First-principles data

AuZn₄Ga (P4/mmm), (110) surface, slab thickness = 4.8 Å; r2SCAN+SOC; surface energy γ: 0.55 J/m2
In₆N₂P₃Sb (Pm), S_P center (site 2 of 3), 1 of 6 replaced; HSE06; density of states N(E) averaged over approximately EF ± 0.4 eV: 0.112 states/eV per atom